Simulation summary

Q: What does WC give for VSe [P63/mmc] (+1% uniaxial strain along [0001]) (remark: not the ground state)?
A: The N(E) within ~0.2 eV of E_F is 0.993 states/eV per atom, the Fermi velocity averaged over the Fermi surface is 2.328 10⁵ m/s, the spin polarisation near the Fermi level is 59.70 % and the maximum site-projected spin moment is 2.287 Bohr magnetons.

Q: What does GGA-PBEsol give for SrMgBr2 [R-3m] (remark: doubtful)?
A: The conduction-band effective mass is 0.28 m₀.

Task: estimate the r²SCAN result for wolframite InTaO4 [P2/c].
Answer: mean high-frequency relative permittivity 4.494 and static refractive index n(0) averaged over directions 2.120

Task: estimate the HSE result for Zr2TaSiC4 [P3m1] (+1.5% biaxial strain in the (11-20) plane).
Answer: theoretical band gap 0.00 eV

Q: What does PET-MAD-S 1.6 (machine-learned potential) give for In₃AlNP₃ [Cm] (+1.2% [100]/[010] shear strain)?
A: The lowest q = 0 optical phonon frequency ν_opt (minus sign if imaginary) is 60.11 1/cm.

Q: What does HSE give for rutile TiO₂ [P4₂/mnm]?
A: The highest zone-center phonon frequency of the computed cell is 828.8 1/cm.

Q: What does GGA-PBEsol give for GaInO₂ [C2/c]?
A: The density is 5.412 g/cm³, the ⟨d_NN⟩ is 2.000 Å, the unit-cell edge length a is 7.670 Å, the b lattice parameter is 7.531 Å, the cell parameter along the c axis is 5.274 Å and the angle β between the conventional lattice vectors a and c is 119.3 deg.

Q: What does r²SCAN give for SnInPt₁₀ [C2/m]?
A: The V/N is 15.9 Å³ per atom.

Task: estimate the GGA-PBEsol result for CuInAg [P21/m].
Answer: E_form 0.02 eV per atom

Q: What does r²SCAN+D3(BJ) give for TiYBr₂Cl₄ [P1]?
A: The highest zone-center phonon frequency of the computed cell is 313.6 1/cm, the maximum site-projected spin moment is 0.865 Bohr magnetons and the mixing enthalpy with respect to P1 YBrCl₂ and P1 TiBrCl₂ is 11.40 meV/atom.

Task: estimate the r²SCAN result for Au₃Cd₂Si [R3̄m].
Answer: N(E) within ~0.2 eV of E_F 0.347 states/eV per atom

Q: What does HSE03 give for Ba2Sb [I4/mmm] (-0.5% uniaxial strain along [110])?
A: The theoretical band gap is 0.00 eV.

Q: What does GGA-PBEsol give for In₄BAs₄Sb [R3m] (pressure: 3 GPa)?
A: The V/N is 25.2 Å³ per atom.

Task: estimate the PET-MAD-S 1.6 (machine-learned potential) result for Ga₃Zn₃Mo [R3̄m].
Answer: bulk elastic modulus 97 GPa

Task: estimate the PET-OMAD-S (machine-learned potential) result for Zr₃YN₄ [Pm3̄m].
Answer: polycrystalline longitudinal sound velocity 7.732 km s⁻¹, speed of sound (shear waves, polycrystal) 4.559 km s⁻¹ and Debye temperature from elastic constants 651.9 K

Task: estimate the r²SCAN result for Ru₃IrSr₈ [Pm3̄m].
Answer: V/N 31.3 Å³ per atom

Q: What does HSE give for Ca2CoNi2 [C2/m] (remark: not the ground state)?
A: The theoretical band gap is 0.00 eV.

Task: estimate the GGA-PBEsol result for ε-Fe.
Answer: N(E) within ~0.2 eV of E_F 1.176 states/eV per atom and Fermi velocity averaged over the Fermi surface 3.793 10⁵ m/s

Task: estimate the MACE-MPA-0 (machine-learned potential) result for HgAgAsO₄ [I4̄].
Answer: V/N 17.7 Å³ per atom

Q: What does HSE give for Pd₃Al [Pm3̄m] (remark: without LO-TO splitting)?
A: The highest-frequency Γ mode without LO–TO splitting is 229 1/cm.

Q: What does PET-OMAD-S (machine-learned potential) give for ZnBa₂Si [R3m]?
A: The V/N is 35.8 Å³ per atom.

Task: estimate the PET-OMAD-S (machine-learned potential) result for Al₅P₂As₂Bi [R3m] (remark: without LO-TO splitting).
Answer: highest-frequency Γ mode without LO–TO splitting 432 1/cm

Q: What does r²SCAN give for RhRuZrSc [P4mm]?
A: The unit-cell edge length a is 3.248 Å, the cell parameter along the c axis is 6.447 Å, the density is 8.307 g/cm³ and the ⟨d_NN⟩ is 2.794 Å.

Q: What does GGA-PBEsol give for Zn₄Cd₂Se₄STe [P1] (in the unit cell of Mg₂Zn₄Se₄STe)?
A: The lowest q = 0 optical phonon frequency ν_opt (minus sign if imaginary) is 40.66 1/cm.

Q: What does r²SCAN give for RuWSiGe₃ [Amm2]?
A: The density is 10.06 g/cm³, the ⟨d_NN⟩ is 2.633 Å, the unit-cell edge length a is 4.645 Å, the b lattice parameter is 4.638 Å, the cell parameter along the c axis is 8.135 Å and the mean distance d_avg of the 10 nearest atoms from the Ru site is 2.692 Å.

Q: What does rVV10 give for Na2ThBr6 [P-31m]?
A: The hole effective mass (harmonic mean over directions) is 1.071 m₀, the isotropic shear modulus μ (Hill approximation) is 6.39 GPa, the modulus of elasticity (Hill average) is 16.56 GPa, the stiffness matrix element C11 is 26.61 GPa and the stiffness matrix element C12 is 9.72 GPa.

Q: What does PET-MAD-S 1.6 (machine-learned potential) give for SrPb₂S₃ [Immm]?
A: The isotropic shear modulus μ (Hill approximation) is 30.27 GPa, the modulus of elasticity (Hill average) is 76.43 GPa, the Poisson's ratio (Voigt–Reuss–Hill average) is 0.262, the polycrystalline longitudinal sound velocity is 3.922 km s⁻¹, the speed of sound (shear waves, polycrystal) is 2.226 km s⁻¹ and the Debye temperature from elastic constants is 245.3 K.

Task: estimate the PET-OMAD-S (machine-learned potential) result for WNbTa₂S₆ [R3].
Answer: stiffness matrix element C44 131.0 GPa, Poisson's ratio (Voigt–Reuss–Hill average) 0.268, polycrystalline longitudinal sound velocity 5.574 km s⁻¹, speed of sound (shear waves, polycrystal) 3.136 km s⁻¹ and Debye temperature from elastic constants 403.6 K

Task: estimate the MACE-MPA-0 (machine-learned potential) result for Re2Al [I4/mmm].
Answer: lowest q = 0 optical phonon frequency ν_opt (minus sign if imaginary) 112.2 1/cm

Q: What does r²SCAN+D3(BJ)-ATM give for V₄Se₃S₅ [Cm]?
A: The N(E) within ~0.4 eV of E_F is 0.480 states/eV per atom, the spin polarisation near the Fermi level is 67.33 %, the maximum site-projected spin moment is 1.204 Bohr magnetons and the mixing enthalpy with respect to R3̄m VSe₂ and R3̄m VS₂ is -4.415 meV/atom.

Task: estimate the rigid-ion Morse (force field) result for K2NiF4-type Ca2SiO4 [I4/mmm] (-1% biaxial strain in the (100) plane).
Answer: lowest q = 0 optical phonon frequency ν_opt (minus sign if imaginary) 186.5 1/cm

Task: estimate the TPSS result for AlRuSc₂ [Fm3̄m].
Answer: V/N 17.6 Å³ per atom